When a Ge dangling bond (backed by two Ge and one O) near the interface of Al2O3 on Ge(001) (0.9 Å into the Ge from interface 1, the upper (001) face of Ge against Al2O3, total charge 0, reaction: Ge• + HCl → Ge-Cl + H) is calculated with r2SCAN + transition-state theory with a kT/h prefactor (remark: one path at one site in one model; the released atom ends up bonded, not free; not checked against measurements), the common logarithm of the forward rate coefficient in s⁻¹, with zero-point correction, at 125 °C is 10.8 and the common logarithm of the forward rate coefficient in s⁻¹, with zero-point correction, at 400 °C is 11.9.

We ran r2SCAN on an O atom (bonded to 3 In and 1 Zn; 3.76 Å from the defect) at an O vacancy with one H 2.9 Å away (charge -1; as H on metal; the missing O was bonded to 1 In, 1 Ga and 2 Zn; the metals nearest to the vacant site are Ga at 1.7 Å, In at 1.9 Å, Zn at 2.2 Å, Zn at 2.3 Å and In at 3.6 Å) in amorphous mixed oxide of indium, gallium and zinc in the atomic proportions 3:2:1 (remark: such values missed their lab check; a learned potential made the glass; it may ionize in a larger cell; metals trap two of the electrons, and in HSE06 such forms are almost never as stable as charge +1) and found that its ¹⁷O quadrupolar coupling constant C_Q is 2.68 MHz and its electric-field-gradient (EFG) asymmetry η is 0.79.

When AlH2Cl* → AlH2* + Cl* on Al/Cu-terminated η2-CuAl(001) (axes b < c < a) is calculated with rev-vdW-DF2, the stretched Al-Cl bond length in the TS geometry (bond breaking) is 3.11 angstrom, the rigid-slab imaginary frequency at the first-order saddle point, given as a positive number is 23 cm⁻¹, the net Bader charge on the adsorbate in the activated complex is -1.25 e and the zero-point vibrational energy correction to the forward reaction barrier is -0.03 eV.

When a-In-Zn-O (In:Zn = 2:1) containing an O_i defect (at a site where it relaxes in charge state 0 to a peroxide ion, with O–In bonds of 2.21 and 2.37 Å on one O and 2.18 and 2.18 Å on the other) is calculated with r2SCAN (remark: a learned potential made the glass; not checked against measurements, and a related check on crystals missed; one site in one model; includes a lasting rearrangement of the glass), the transition level (-2/0) above Ev is 0.49 eV.

When a Zn atom (bonded to 3 O; to 4 O without the defect; 1.84 Å from the defect) at an O vacancy (charge 0; the missing O was bonded to 1 Ga and 3 Zn; nearest metals Zn at 1.4 Å, Zn at 1.8 Å, Zn at 1.8 Å, Ga at 3.2 Å and Zn at 3.2 Å) in amorphous ternary oxide containing gallium and zinc in a mole ratio of 1 to 2 is calculated with LAK on r2SCAN geometries (remark: such values missed their lab check; a learned potential made the glass; includes a lasting rearrangement of the glass), the C_Q(⁶⁷Zn) is -15.6 MHz.

We ran r2SCAN on Pb at the Σ9 (114)[1-10] symmetric tilt grain boundary in bcc Mo (substituting for Mo 1.5 Å from the boundary plane, one solute atom per 0.84 nm²) (remark: this method missed its lab check) and found that its dopant or impurity segregation energy, bulk Mo substitutional site as zero (negative if trapped) is -0.54 eV.

When Si replacing Ga paired with Fe replacing Ga in hexagonal GaN (charge +1, spin 5/2, about C1 symmetry, nucleus: Si with 4 N at 1.77 to 1.79 Å, part of the defect, 3.18 Å from the atom with the most spin) is calculated with r2SCAN on HSE06 geometries (remark: the isotropic part lacks core polarization), the Si-29 contact hyperfine constant is -2.33 MHz and the anisotropic ²⁹Si hyperfine constant b (A∥ = a + 2b) is -0.46 MHz.

We ran PBE0-D3(BJ) on r2SCAN+rVV10 geometries on the reaction Mg-O + NH3 → Mg-NH2 + H-O of one molecule with one Mg-O bond in MgSiO3 glass (at one 1.88 Å Mg–O bond chosen for a low-energy product, with the attacked Mg bonded to 4 O and the leaving O bonded to 1 Si and 2 Mg at 118° and 119° to the bond) (remark: not checked against measurements; a learned potential made the glass; other bonds change too; the search is unsure in glasses with a metal) and found that its encounter complex energy relative to the infinitely separated molecule and glass is -1.20 eV.

When a Be-vacancy complex in C in Fd-3m (charge -3, spin 1/2, about Cs symmetry, nucleus: C with 3 C at 1.49 to 1.52 Å, 2.68 Å from the atom with the most spin) is calculated with r2SCAN on HSE06 geometries (remark: in a test radical the isotropic part was over 25% off the all-electron value), the A_iso(¹³C) is -8.89 MHz and the axial component b of the carbon-13 hyperfine tensor (A∥ = a + 2b) is -0.43 MHz.

We ran rev-vdW-DF2 in Quantum ESPRESSO on VASP's geometries on a bilayer of GaSe-type In2SSe (S-In-In-Se from the bottom) midway between AbbA BccB and AbbA CaaC stacking (sites lettered from the bottom, anions in capitals) (remark: not checked against measurements; sensitive to the choice of valence shells) and found that its relative energy with respect to AbbA BccB stacking is 19.26 meV per unit cell.

When an O atom (bonded to 2 In and 1 Ga; 3.35 Å from the defect) at an O vacancy holding one H (charge +1; as H on metal; the missing O was bonded to 2 In and 1 Ga; nearest metals Ga at 2.0 Å, In at 2.3 Å, In at 2.7 Å, Zn at 3.7 Å and Ga at 3.8 Å) in amorphous mixed oxide of indium, gallium and zinc in the atomic proportions 10:1:1 is calculated with r2SCAN (remark: such values missed their lab check; a learned potential made the glass), the ¹⁷O quadrupolar coupling constant C_Q is 4.89 MHz and the electric-field-gradient (EFG) asymmetry η is 0.64.

We ran RPBE on Ag substituting for Ir at the Σ3 (112)[1-10] symmetric tilt grain boundary in IrAl with the CsCl structure (Γ = 1/0.88 atoms/nm²) (remark: not checked against measurements) and found that its Rice-Wang change in work of separation per solute atom, solute at its most stable site on either fracture surface (negative if embrittling) is -1.28 eV.

We ran HSE06 on the Zn vacancy paired with Cd replacing Zn in zincite (ZnO) (in the lowest-energy configuration along its migration path) (remark: a rival form or path lies close; not checked against measurements) and found that its lowest principal value of the defect elastic dipole, q = -2, Fermi energy at the valence-band maximum (expansion positive) is 6.2 eV, its middle principal elastic dipole moment at charge -2, Fermi level at VBM (sign convention: positive expands the crystal) is 8.5 eV and its maximum eigenvalue of the elastic dipole tensor Pij for q = -2 and EF = E_VBM (positive = expansive) is 9.5 eV.

When Tc replacing Ga in 3C-GaP (charge -1, spin 1/2, about C3v symmetry, nucleus: P with 1 Tc at 2.29 Å and 3 Ga at 2.34 to 2.37 Å, 2.29 Å from the atom with the most spin, mean of 3 alike) is calculated with PBEsol on HSE06 geometries (remark: the isotropic part lacks core polarization; in a test radical the isotropic part was over 25% off the all-electron value), the A_iso(³¹P) is -19.9 MHz and the b(³¹P) (A∥ = a + 2b) is -0.60 MHz.

We ran r2SCAN on an O atom (bonded to 3 Ga; 3.32 Å from the defect) at interstitial H (charge +1; as a hydroxyl; nearest metals Ga at 2.4 Å, Ga at 2.5 Å, Ga at 2.7 Å, Ga at 3.0 Å and Ga at 3.5 Å) in Ga2O3 in the amorphous phase (remark: such values missed their lab check; a learned potential made the glass; includes a lasting rearrangement of the glass) and found that its ¹⁷O quadrupolar coupling constant C_Q is 4.96 MHz and its electric-field-gradient (EFG) asymmetry η is 0.13.

We ran HSE06 on Bi replacing Cd in zinc-blende CdTe (each chemical potential set to the energy per atom of the pure element) (remark: not checked against measurements) and found that its defect formation energy E^f for a mid-gap Fermi level is 1.59 eV, its most stable charge state with the Fermi level at midgap is 1 e, its charge-state +1 formation energy (EF at the VB maximum) is 0.80 eV and its charge-state 0 formation energy (EF at the VB maximum) is 2.32 eV.

We ran r2SCAN on interstitial H paired with Hf replacing Al in alpha-Al2O3 (N↑ − N↓ equivalent to 1 μB at q = -1 and 0 μB at q = -2, higher-lying local minimum at q = -1) and found that its mass-weighted lattice relaxation ΔQ between the -1 and -2 charge states is 4.95 amu^½ Å and its largest atom displacement on changing charge state, -1/-2 is 0.61 angstrom.

We ran r2SCAN+rVV10//rev-vdW-DF2 on breakdown of Ir(CH2CHCH2)(CO)3 already adsorbed on iridium (100) into Ir(CH2CHCH2)(CO)2* and CO* (remark: this method puts whole depositions too far uphill) and found that its ΔEr (each adsorbed species calculated separately) is -0.45 eV.

We ran r2SCAN on Ge on Zr's site next to Si on Zr's site in monoclinic ZrO2 in P21/c (charge -2) (remark: such values missed their lab check, which had only other elements) and found that its defect-induced change in the 3d binding energy of one zirconium atom 2.6 Å from the center of the defect (initial-state model, relative to the perfect crystal) is -0.28 eV, its defect-induced change in the 3d binding energy of one zirconium atom 4.5 Å from the center of the defect (initial-state model, relative to the perfect crystal) is -0.48 eV and its defect-induced change in the 3d binding energy of one zirconium atom 4.7 Å from the center of the defect (initial-state model, relative to the perfect crystal) is -0.15 eV.

We ran r2SCAN ΔSCF on r2SCAN+rVV10 geometries on a surface Hf atom (bonded to 6 O, and to F of the adsorbate; 1.6 Å below the adsorbate-free surface's top heavy atom; one of 3 alike) beside the adsorbed product of the step WF5* → WF4* + F* (earlier: WF6 dissociates at its bond to F) on bare monoclinic HfO2(-111) (coverage 0.76 per nm²) (remark: its lab check passed, but had no case like this; the product may have lower forms; less sure for a transition metal in a compound) and found that its Hf 4f7/2 binding energy shift relative to the substrate peak is 0.23 eV, its ΔBE_initial(Hf 4f7/2) vs. substrate peak is 0.09 eV and its core-hole screening contribution to the Hf 4f7/2 BE shift relative to the substrate signal is 0.14 eV.

We ran r2SCAN-D4/SMD//B3LYP-D4 on the reaction Si(SiH3)F2-SiH3 + F⁻ (Si-Si cleavage, aqueous, Si cluster model) (1 M etchant, 2 more waters treated explicitly, associative channel, distinct from the lowest-lying path found) (remark: this method missed its lab check; rough, as a constrained structure stands in for a saddle) and found that its Δ‡G at 25 °C (greatest increase from the reactants or any preceding local minimum) is 62.6 kJ mol⁻¹.

When the etch step (*N)ZrF3 + HF(g) → *NH + ZrF4(g) (HF breaking the last Zr-N back bond; once the site has reacted with 2 HF; Zr in place of the reacting Si atom; the site also has a dative bond to *NH2) on β-Si3N4(0001) with 6.0 NH2 and 6.0 NH per nm² (1.50 nm² cell) is calculated with transition-state theory on HSE06-D3(BJ)//r2SCAN+rVV10 with a ωB97M-V cluster correction (remark: r2SCAN+rVV10 missed its lab check on barriers; the products lie above the transition state), the log10 of the elementary-step rate constant in s⁻¹ from the adsorbed state at T = 25 °C is -8.0, the log10 of the elementary-step rate constant in s⁻¹ from the adsorbed state at T = 250 °C is 0.9 and the log10 of the elementary-step rate constant in s⁻¹ from the adsorbed state at T = 600 °C is 5.6.

When the bimolecular gas-phase exchange WH3Cl3 + SiH4 → WH4Cl2 + SiH3Cl is calculated with transition-state theory with Eckart tunneling on CCSD(T)//ωB97X-D3(BJ) (remark: not checked against measurements; its basis overbinds saddles with such heavy atoms, so the barrier is probably too low), the log10 k at 100 °C (high-pressure limit, k in cm³ molecule⁻¹ s⁻¹) is -22.7, the log10 k at 200 °C (high-pressure limit, k in cm³ molecule⁻¹ s⁻¹) is -20.7, the log10 k at 300 °C (high-pressure limit, k in cm³ molecule⁻¹ s⁻¹) is -19.3 and the log10 k at 400 °C (high-pressure limit, k in cm³ molecule⁻¹ s⁻¹) is -18.4.

We ran r2SCAN+rVV10 on the reaction BCl2* → BCl* + Cl* (decomposition of an adsorbed fragment; the group's Cl moves to a surface Si atom that is two bonds from its site, and its B atom bonds to a surface Ge atom that is two bonds from its site) at the two atoms of one dimer (Si-BCl2 and Si-Cl) on otherwise bare Si0.5Ge0.5(001)-2×1 surface, biaxially strained by −2.0% to match the in-plane lattice of Si (2.36 nm² slab cell) (remark: not checked against measurements; a state with two lone dangling bonds may have a lower, spin-polarized form; one random arrangement of the alloy) and found that its reaction energy (negative = exothermic) is 0.15 eV.

We ran rev-vdW-DF2 on an ordered monolayer of the alcohol C12H26O (R-OH → RO* + H*, R = dodecyl, H* on a surface anion) on bare MgO(100) (3.79 molecules per nm², 1 per cell) (remark: not checked against measurements; protons moved, so the layer isn't quite the equation's product) and found that its ΔE_rxn per molecule (vs uncoated surface + gas, negative if favourable) is -1.61 eV and its monolayer formation energy per unit area from the uncoated surface and the gas (negative if favourable) is -6.1 eV/nm².

When Cu in Fm-3m (fully relaxed (111)[1-10] shear deformation) is calculated with RPBE (remark: the same calculation in r2SCAN missed its lab check), the theoretical strength in shear τth (first local maximum of the Cauchy stress) is 2.37 GPa.

When an O atom (bonded to 1 In and 3 Zn; 3.16 Å from the defect) at an O vacancy (charge +2; the missing O was bonded to 1 In and 3 Zn; nearest metals Zn at 2.5 Å, In at 2.8 Å, Zn at 2.9 Å, Zn at 3.0 Å and Zn at 3.1 Å) in amorphous ternary oxide containing indium and zinc in a mole ratio of 1 to 2 is calculated with LAK on r2SCAN geometries (remark: such values missed their lab check; a learned potential made the glass), the ¹⁷O quadrupolar coupling constant C_Q is 1.88 MHz.

When the intermediate in the aqueous cleavage of the Si-O bond of Si(OH)3-OSi(NH2)3 (a cluster model of silicon oxynitride) by acid hydrolysis with H3O⁺ (3 further explicit waters, etchant at 1 mol/L, associative path; at this point: adduct) is calculated with ωB97M-V/SMD//B3LYP-D4, the Si-O Wiberg bond order (bond to the leaving group) is 0.50, the central Si atomic charge (IAO) is 1.87 e and the IAO charge on the leaving O is -1.00 e.

When the dissociation of adsorbed CH3N(CH)CH2 into adsorbed CH3NCH2 and CH on the Al-terminated Ni2Al3(10-11) surface is calculated with rev-vdW-DF2, the stretched C-N bond length in the TS geometry (bond breaking) is 2.33 angstrom, the rigid-slab imaginary frequency at the first-order saddle point, given as a positive number is 360 cm⁻¹, the net Bader charge on the adsorbate in the activated complex is -2.58 e and the zero-point vibrational energy correction to the forward reaction barrier is -0.11 eV.

We ran ωB97X-D3(BJ) on the reactant complex of the gas-phase ligand exchange Ru(MeCp)2 + AlCl3 → Ru(MeCp)Cl + Al(MeCp)Cl2 (multiplicity: singlet) and found that its d(Ru–C) for the bond broken by the reaction is 2.14 angstrom, its Mayer bond order for the ruthenium–carbon bond that undergoes cleavage in the reaction is 2.24, its d(Al–Cl) for the bond broken by the reaction is 2.10 angstrom, its Mayer bond order for the aluminum–chlorine bond that undergoes cleavage in the reaction is 1.16, its Ru–Cl separation for the bond created by the reaction is 5.03 angstrom and its Ru–Cl Mayer BO (bond made in the reaction) is 0.00.

We ran HSE06 ΔSCF on r2SCAN+rVV10 geometries on a C atom (in C9H17N2Zr; bonded to 3 H and N; one of 4 alike) of the adsorbed product of the step N-H* + ZrCp(NMe2)3 → N-Zr(C5H5)(NMe2)2* + HNMe2 on AlN(10-10) slab with each top Al terminated by a single NH2 and each top N by a single H (adsorption density 1.08 nm⁻²) (remark: its lab check passed, but had no case like this; the product may have lower forms) and found that its C 1s BE (vs. E_vac of the adsorbate-free surface, one-point calibration to experiment) is 289.44 eV.

We ran rev-vdW-DF2 on an ordered monolayer of C6H6O (R-OH → RO* + H*, R = phenyl, H* on a surface anion) on bare hexagonal La2O3(0001) (2.99 molecules per square nanometre, with 2 in the computational cell) (remark: this kind of calculation missed its lab check; such changes were mostly too negative; includes a rearrangement of the surface) and found that its ΔΦ (vacuum level shift, no band bending) is -0.54 eV.